Cs₃SbTe₄ (012) surface in Pnma | r²SCAN+rVV10 | surface energy σ: 0.2 J m-2